First-principles data

With DFT-LDA, we obtain for Cu$_{3}$Al$_{5}$ (space group Pm) a density of states within about 0.2 eV of the Fermi energy of 0.297 states/eV per atom. Calculations on ordered As$_{2}$Se$_{0.5}$S$_{0.5}$ (space group P$\bar{3}$m1) with r²SCAN+D3(BJ) yield a density of states within about 0.4 eV of the Fermi energy of 0.337 states/eV per atom. With GGA-PBEsol, we obtain for ordered Mg$_{0.5}$Zn$_{0.5}$O (space group P3m1) (uniaxial [0001] strain of -2%) an energy relative to the unstrained structure of 1.672 meV atom⁻¹ and a uniaxial stress (+ tensile, − compressive) of -1.861 GPa. With WC, we obtain for ordered Hf$_{0.25}$Zr$_{0.75}$N (space group Pm$\bar{3}$m) an average volume per atom of 11.8 Å^3/atom.